Calculated properties

Formula	Space group	Case	Method	Remark	m_e* [m_e]
NaAu3ZrTe4	P-42m	-3.6% biaxial strain in the (100) plane	HSE06 hybrid DFT	doubtful	0.71
C8H5ClAs4	P-1	-	DFT-LDA	doubtful	1.85
BaSr2O3	C2/c, No. 15	-	DFT (PBEsol)	doubtful	0.50
SnPb2TeO4Br2	Amm2, No. 38	under biaxial strain of -1.2% in the (100) plane	HSE06 hybrid DFT	-	0.32
C6F8O4	P-1, No. 2	[100] axis strained uniaxially by +1.5%	r2SCAN+D3(BJ)	doubtful	5.71
SrPtH4	Immm	-	DFT (PBEsol)	-	0.26
CH4N2Se	P-421m, No. 113	-	rVV10	-	1.76
K2Ti4O9	C2/m, No. 12	-	HSE06 hybrid DFT	-	2.39
AuGaSTe	Cc, No. 9	-	DFT (PBEsol)	doubtful	0.25
Ba2AlNbO6	Fm-3m, No. 225	+2% (111) biaxial strain, out-of-plane dimension fixed	HSE06 hybrid DFT	doubtful: the result may have an error that comes from the set-up or the analysis	1.05
WAlO4	C2/m, No. 12	-	r2SCAN-L	doubtful	3.66
In5AlP4As2	P3m1	-	MS0	-	0.07